First-principles data

transition state of the gas-phase ligand exchange Ir(EtCp)(CO)2 + Al(CH3)3 → Ir(CH3)(CO)2 + Al(EtCp)(CH3)2, 2-step reaction in the singlet state, step 1
functional: ωB97X-D3(BJ)
Ir-C distance (bond that the reaction breaks): 2.22 Å
Ir-C Mayer bond order (bond that the reaction breaks): 1.27
Al-C distance (bond that the reaction breaks): 2.00 Å
Al-C Mayer bond order (bond that the reaction breaks): 0.93
Ir-C distance (bond that the reaction forms): 2.80 Å
Ir-C Mayer bond order (bond that the reaction forms): 0.15